DFT results

low-cristobalite SiO2(101) (single-silanol coverage: 4.9 nm⁻²), band of the O-H stretch of OH bonded to Hf and Si (one mode per cell) at the reacting site after the step O-Hf(OMe)3* + H2O → O-Hf(OH)(OMe)2* + MeOH (earlier: Hf(OMe)4 monomer binds at O-H and loses OMe as MeOH), 1.6 nm² per periodic cell by rev-vdW-DF2 (remark: the product may have lower forms) → average interatomic distance in the bonds that stretch 0.979 Å